First-principles data

We ran PBEsol on Li2PdAg2 (space group R-3m) and found that its resistivity of a square wire of width 8 nm at 300 K is 6.7 μΩ-cm.
We ran r2SCAN+rVV10 on LaO(ClO2) (space group Pcca) and found that its low-frequency dielectric constant is 9.5.
When LiSbSe2 (space group P-3m1) is calculated with r2SCAN+D4, the net spin moment is 0.00 μ_B/atom.
When Sc2TiPt3 (space group Immm) is calculated with r2SCAN, from the optical spectrum, the free-carrier plasma frequency ω_p is 3.82 eV.